Calculated properties

Q: What does MS0 give for Ru3Co(0001) surface [#194] (6.2 Å film)?
A: The electron work function is 5.10 eV.

Task: estimate the HSE12+SOC result for an isolated sheet of Pb4O2SBr2 [#12] (2 layers) (remark: doubtful).
Answer: CBM effective mass 0.32 m0

Q: What does HSE06 give for Sn substituting for Bi in Ca2BiTaO6 [R-3] (1 in 4) (remark: doubtful)?
A: The total spin moment ms of the cell is 0.000 μB and the largest on-site spin moment is 0.000 μB.

Task: estimate the r²SCAN result for Ti6GaN(11-20) surface [#148] (3.8 Å film).
Answer: nearest-neighbor distance averaged over all atoms 2.094 Å, extent of the slab's atomic coordinates along the surface normal 2.892 Å and shortest interatomic distance 1.952 Å

Q: What does HSE06 give for the (10-10) surface of Mg3Y3CuGe2 [P-62m] (6.2 Å film)?
A: The computed Eg is 0.00 eV.

Q: What does WC give for PtCu2Al(110) surface [#216] (4.2 Å film) (remark: doubtful)?
A: The average DOS within approximately ±0.2 eV of the Fermi level is 0.398 states/eV per atom.

Task: estimate the GGA-PBEsol result for germanium on the aluminum site (GeAl) in FeCoAl2 [#123] (1 in 16).
Answer: average DOS within approximately ±0.4 eV of the Fermi level 0.774 states/eV per atom, spin polarization near EF -28.44 %, total spin moment ms of the cell 2.859 μB and largest on-site spin moment 0.489 μB

Q: What does r2SCAN+rVV10 give for an isolated sheet of NbO2I [#62] (2 layers)?
A: The ionization energy is 5.91 eV.

Task: estimate the r²SCAN result for Cd substituting for In (12-fold site) in HfCoIn5 [P4/mmm] (1 in 20).
Answer: average DOS within approximately ±0.4 eV of the Fermi level 0.414 states/eV per atom

Task: estimate the HSE06 result for SrCu2As2(100) surface [#129] (6.4 Å film) (remark: doubtful: it includes the strain energy of another functional's geometry).
Answer: surface formation energy 0.76 J/m^2

Task: estimate the r2SCAN+SOC result for aluminum on the tin site (AlSn) in Zr3SnN [#63] (1 in 6).
Answer: average DOS within approximately ±0.4 eV of the Fermi level 0.473 states/eV per atom

Task: estimate the GGA-PBEsol result for Pt3Cu(110) surface [#123] (5.8 Å film).
Answer: electron work function 5.55 eV

Q: What does r2SCAN+D4 give for SrZn2P2 [#139]?
A: The enthalpy of formation is -0.74 eV atom⁻¹.

Q: What does rVV10 give for a neutral vacancy on the silicon sublattice (VSi) in BaAlSiF [#129] (32-atom cell) (remark: doubtful: the moment doesn't fit the electron count, so bands are partly filled on this k-mesh)?
A: The computed ε(lowest unoccupied) − ε(highest occupied) is 0.000 eV.

Q: What does GGA-PBEsol give for AgBi2S3Cl [#11]?
A: The computed smallest direct gap is 1.157 eV.

Q: What does GGA-PBEsol give for Ga4AlP3Sb2 [#8] (remark: without LO-TO splitting)?
A: The top zone-centre optical mode is 419 cm⁻¹.